crystal, space group, method, result
Ti5Sb3, Pnma, DFT (r2SCAN), NN Ti–Sb separation 2.73 Å
Sc6GaAs2S3, C2/m, DFT (r2SCAN), Sc 3d partial density of states at the Fermi level per eV per Sc atom 0.43; Ga 4s partial density of states at the Fermi level per eV per Ga atom 0.003; Ga 4p partial density of states at the Fermi level per eV per Ga atom 0.34; As 4s partial density of states at the Fermi level per eV per As atom 0.002; As 4p partial density of states at the Fermi level per eV per As atom 0.069; S 3p partial density of states at the Fermi level per eV per S atom 0.047
orthorhombic CrSi2, No. 70, r2SCAN with spin–orbit coupling, valence-band spin splitting 0.00 meV; coefficient α of the SOC-induced valence-band spin splitting 0.00 eV Å; magnitude of the conduction-band spin splitting 0.00 meV; conduction-band spin-splitting constant α 0.00 eV Å
AlNbO4, F-43m, hybrid DFT (HSE06), calculated band gap 6.6 eV
WRu3, Imm2, DFT (r2SCAN), electric field gradient V_zz at W 6.71 ×10²¹ V/m²; W-site field-gradient asymmetry parameter 0.92
trigonal LaYC, No. 156, r2SCAN+rVV10, Bader volume averaged over La sites 30.0 Å3; Bader volume averaged over Y sites 24.9 Å3; Bader volume averaged over C sites 20.9 Å3
rhombohedral Na3In3VCl8, No. 166, r2SCAN+U+rVV10, m_e* (∥ ab) 0.58 m0; electron effective mass along c 0.77 m0
monoclinic KTl3U2Te6, No. 12, r2SCAN+rVV10, energy above the hull (EAH) 39 meV per atom; cohesive energy per atom 3.71 eV/atom; volumetric mass density 7.22 g/cm³